DFT results

* fluorinated monoclinic HfO2(-111), with 18.3 F per nm², surface Hf atom (bonded to 4 F and 4 O; 2.2 Å below the adsorbate-free surface's top heavy atom) beside intact adsorbed NH3, coverage 0.76 per nm²: r2SCAN ΔSCF on r2SCAN+rVV10 geometries (remark: its lab check passed, but had no case like this; the surface is metastable, as it has a lower form; its calibration, in a metal, may not carry over; a bond of the surface opens; less sure for a transition metal in a compound) Hf 4f7/2 core-level binding energy (CLBE, from the surface's pre-adsorption vacuum level, aligned to one measured peak) 24.88 eV